- tetragonal WReO₆ (space group P4/mmm): PBE lattice constant a 5.374 Å, lattice constant c 3.798 Å, density 7.056 g/cm³, mean distance to the nearest neighbour 1.886 Å, shortest distance from W to its first shell of neighbours 1.899 Å, longest distance from W to its first shell of neighbours 1.921 Å
- monoclinic SnGe₄SSe₄ (space group C2/m), +1.5% biaxial (001) strain at constant perpendicular cell length: LDA theoretical band gap 0.00 eV
- ZrGe2SiO8 (space group Cmm2): PBEsol (remark: without LO-TO splitting) highest zone-center phonon 847 cm-1
- orthorhombic Ca₂SnSb (space group Amm2): LAK volume 30.9 Å³/atom
- HfZrO4 (space group Cmmm): r2SCAN formation energy -3.81 eV/atom
- W2Mo2Se7Te (space group P3m1): rev-vdW-DF2 hole mass (harmonic mean over directions) 1.460 m_e
- rhombohedral Hf₂ZrS₆ (space group R3̄), +2% biaxial (0001) strain at constant perpendicular cell length: PBE+D3(BJ) mean distance to the nearest neighbour 2.554 Å, shortest distance from Zr to its first shell of neighbours 2.574 Å, longest distance from Zr to its first shell of neighbours 2.574 Å
- monoclinic HfTiSn₂S₈ (space group C2/m): r2SCAN electron effective mass 0.26 m_e